Calculated properties

According to one-shot HSE06 on r2SCAN+rVV10 orbitals and geometries, a free-standing (101) film of 8 cation layers cut from polar orthorhombic (Pca21) ZrO2 (polar axis c, with 4 H2O taken up on each face per 37 Å² cell) (remark: not checked against measurements) has an energy of the crystal that it was cut from relative to the bulk monoclinic (P21/c) phase of 62.4 meV per cation.